First-principles data

Compound; Symmetry; System; Method; Remark; Formation energy [eV per atom]
Ti2TaMoGeSi; Pm; 2 + 2 superlattice; DFT (LDA); doubtful: it includes the strain energy of another functional's geometry; -0.4
lithium silver gold antimonide (Li4AgAuSb2); No. 115; 2/2 superlattice; LAK; doubtful: it includes the strain energy of another functional's geometry; -0.4
Mo2Ag2CuAl3 intermetallic; No. 99; -; hybrid DFT (HSE06); -; 0.1
Pt2Ag intermetallic; No. 164; -; DFT (r2SCAN); -; 0.0
In2Cu5Ir5 intermetallic; No. 10; 1/1 superlattice; DFT (r2SCAN); -; 0.3
HfZrCu2Ga2; P-3m1; 1 + 1 superlattice; hybrid DFT (HSE06); -; -0.4
Ti4NiPt intermetallic; No. 123; 1/1 superlattice; DFT (r2SCAN); -; -0.5
3R-NbSe2; No. 160; -; rev-vdW-DF2; -; -0.9
RhIn2 intermetallic; No. 225; -; MACE-MPA-0 (machine-learned potential); -; -0.3
Ba3PtPd4Au4 intermetallic; No. 12; 1/1 superlattice; DFT-PBEsol; -; -0.6
ordered NaCuBr0.5Cl0.5I; No. 156; 2/2 superlattice; DFT (r2SCAN); -; -1.1
scandium bismuth antimonide (Sc2BiSb); No. 156; 4/4 superlattice; vdW-DF-cx; doubtful: it includes the strain energy of another functional's geometry; -0.9